Calculated properties

When GeSi3O8 (C2) (+2% biaxial strain in the (001) plane, other dimensions held) is calculated with PBEsol, the average nearest-neighbour interatomic distance is 1.644 Å, the shortest bond length from O to its first coordination sphere is 1.629 Å and the d_max from O to its first coordination shell is 1.762 Å.